r²SCAN run on Ti₂Au₃ [I4/mmm] finished: volume = 17.1 Å³ per atom